Computed values

We ran r2SCAN+rVV10 on an Al atom (in C2H6Al; bonded to 2 C, and to 2 O of the surface) of reacted AlMe3 (split into C2H6Al (on Ga and O) and CH3 (on Ga)) on bare (010) β-Ga<sub>2</sub>O<sub>3</sub> (adsorbate coverage of 0.73 per nm²) (remark: the surface is metastable, as it has a lower form; other products may be lower) and found that its minimum Al–C bond length is 1.93 Å, its Al-C bond length (max) is 2.13 Å, its distance from Al to the nearest surface O atom is 1.76 Å, its maximum Al–O bond distance to the substrate is 1.81 Å and its Δz above the uppermost heavy atom of the adsorbate-free surface is 1.2 Å.
When an Al atom (in C4H10Al; bonded to 2 C, and to 2 O of the surface) of reacted AlEt3 (split into C4H10Al (on Cu and O) and C2H5O (with O from the slab, with no bond to the surface)) on bare Cu2O(111) (coverage 0.81 per nm²) is calculated with r2SCAN+rVV10 (remark: another termination may be more stable; the surface is metastable, as it has a lower form; other products may be lower), the minimum Al–C bond length is 2.00 Å, the Al-C bond length (max) is 2.01 Å, the distance from Al to the nearest surface O atom is 1.80 Å, the maximum Al–O bond distance to the substrate is 1.83 Å and the Δz above the uppermost heavy atom of the adsorbate-free surface is 1.4 Å.